Formula	Symmetry	Case	Theory	Remark	Result
tetragonal Ta₅Mn₄Ni	P4/mmm, No. 123	-	DFT-LDA	-	DOS near E_F (about ±0.2 eV) 0.604 states/eV per atom
orthorhombic Ti₄Ni₂Si₃Ge	Amm2, No. 38	fixed Ti₄Pd₂Si₃Ge cell	hybrid DFT (HSE06)	-	calculated E_g 0.00 eV
rhombohedral NiCu₃Al₃	R3m, No. 160	-	MACE-MPA-0 (machine-learned potential)	-	G_Hill 43.51 GPa; Hill Young's modulus E_H 116.2 GPa; elastic stiffness constant C11 162.1 GPa; elastic stiffness constant C12 91.71 GPa; elastic stiffness constant C13 83.96 GPa; elastic stiffness constant C33 224.4 GPa
hexagonal V₄C₂GaSn	P-6m2, No. 187	-	DFT (PBEsol)	-	E_form -0.50 eV atom⁻¹
monoclinic C₅Br₈F₄N₂O	C2/c, No. 15	-	DFT-LDA	-	calculated minimum direct band gap 2.536 eV
monoclinic La₂ScAlO₆	C2/m, No. 12	-	PBEsol0	-	calculated E_g 6.17 eV
monoclinic Mg₂ZrCrN₄	P2/m, No. 10	-	DFT (r2SCAN)	-	theoretical density 4.965 g/cc; average nearest-neighbor distance 2.136 angstrom; a-axis lattice constant 5.274 angstrom; unit cell dimension b 3.107 angstrom; lattice constant c 5.360 angstrom; β angle of the conventional unit cell 109.3 deg
r-BN	R3m	at 1.5 GPa	DFT-LDA	doubtful	reciprocal of the direction-averaged inverse hole effective mass 0.887 m_0
Mn2Ag2AsS6	C2/c	-	hybrid DFT (HSE06)	doubtful: the cells may differ in a second way, such as a distortion that only some of them made, so their differences needn't come from the stated change	magnetization M 0.64 Bohr magnetons per atom
monoclinic Ge₂Bi₂S₅	Cm, No. 8	-	hybrid DFT (HSE06)	-	avg. 1NN shell distance (S site) 2.829 angstrom
monoclinic InSbS₂	C2/m, No. 12	-	DFT (r2SCAN)	doubtful	reciprocal of the direction-averaged inverse hole effective mass 0.312 m_0
CoNi2Cu3Al6	Pm	+3% biaxial strain in the (001) plane	DFT (r2SCAN)	-	magnetization M 0.07 Bohr magnetons per atom
tetragonal Pd₉NiAg₂	P4/mmm, No. 123	-2% biaxial strain parallel to (001)	DFT (r2SCAN)	doubtful: the k-mesh, or the interpolation on it, may be too coarse	magnetization M 0.24 Bohr magnetons per atom
orthorhombic SnPtO₄	Cmmm, No. 65	-	DFT (PBEsol)	-	lowest zone-centre optic mode frequency (negative when imaginary) -91.91 cm^-1
monoclinic Sc₄AsS₄	C2/m, No. 12	-	hybrid DFT (HSE06)	-	E_form -2.05 eV atom⁻¹
rhombohedral H₄GeNBr₃	R3, No. 146	-	rev-vdW-DF2	doubtful: it relaxed to a cell whose proportions differ from the given one's by over 8%	reciprocal of the direction-averaged inverse hole effective mass 0.187 m_0; G_Hill 6.77 GPa; Hill Young's modulus E_H 16.94 GPa; elastic stiffness constant C11 31.73 GPa; elastic stiffness constant C12 13.62 GPa
hexagonal Sc₃O	P6₃/mcm, No. 193	-	DFT (r2SCAN)	-	E_form -1.60 eV atom⁻¹
rhombohedral Sc₃Ga₂Al₂N₇	R3m, No. 160	-	r²SCAN+D3(BJ)-ATM	-	reciprocal of the direction-averaged inverse hole effective mass 0.611 m_0
tetragonal NaInGa₄Se₈	P-42m, No. 111	-	PET-OMAD-S (machine-learned potential)	without LO-TO splitting	highest-frequency Γ mode without LO–TO splitting 283 cm^-1
monoclinic Sr₂LuSbO₆	C2/m, No. 12	-	mBJ	-	electron effective mass m* 0.49 m_0
monoclinic Hg₃STe₂	C2, No. 5	C2 atomic arrangement with 38% mixed pairs	hybrid DFT (HSE06)	-	calculated E_g 1.55 eV
tetragonal Zr₂Ir	I4/mcm, No. 140	-	r²SCAN+rVV10	doubtful: it includes the strain energy of another functional's geometry	E_form -0.75 eV atom⁻¹
trigonal V₃S₄Se₂	P3m1, No. 156	-	optB86b-vdW	-	DOS near E_F (about ±0.2 eV) 0.477 states/eV per atom; degree of spin polarisation around E_F -36.07 %; largest atomic spin magnetic moment 0.848 Bohr magnetons
CaAuGa6	P4/mmm	at 5 GPa	hybrid DFT (HSE06)	-	DOS near E_F (about ±0.2 eV) 0.194 states/eV per atom